| crystal | space group | functional | remark | Θ$_D$ (elastic) [K] |
|---|---|---|---|---|
| LaPd$_2$Cd | No. 166 | DFT-HSE06 | - | 209.3 |
| RbNiSe$_2$ | No. 119 | DFT-HSE06 | - | 220.3 |
| CsSnTe$_3$ | No. 2 | DFT-r2SCAN | - | 95.53 |
| Ta$_3$MoAsP$_3$ | No. 38 | DFT-PBEsol | - | 459.6 |
| Sr2H2BrI | P4mm | PBEsol+D3(BJ) | - | 265.8 |
| Nb8Tl | Fmmm | DFT-PBEsol | - | 304.4 |
| Ta$_5$Mo | No. 12 | DFT-HSE06 | - | 287.7 |
| Sr6PtAg | Amm2 | DFT-PBEsol | - | 148.6 |
| MnCr$_2$Se$_4$ | No. 2 | DFT-r2SCAN | doubtful | 309.8 |
| Y$_3$ScCu$_4$Si$_4$ | No. 12 | PET-OMat-S (machine-learned potential) | - | 431.8 |
| Nb$_2$MoPd | No. 123 | DFT-HSE06 | - | 326.7 |
| MgYSn$_2$ | No. 123 | HISS | - | 232.3 |
| ordered Mg$_{0.2}$Cd$_{0.8}$Te | No. 160 | DFT-PBEsol | - | 163.3 |
| AgZn$_2$AlTe$_4$ | No. 121 | HISS | - | 219.9 |
| In$_2$AlBAs$_4$ | No. 38 | PET-OMat-S (machine-learned potential) | - | 282.3 |
| CaLaSi$_2$ | No. 63 | DFT-PBEsol | - | 369.1 |